DFT results

| crystal | space group | case | method | result |
|---|---|---|---|---|
| (101)-oriented YCu4Zn2 surface | I4/mmm, #139 | 3.9 Å thick film | DFT-PBEsol | surface energy σ 1.64 J/m^2 |
| InGeS3 | P-31m | - | PBEsol+D3(BJ) | mean atomic volume 20.9 Å3/atom |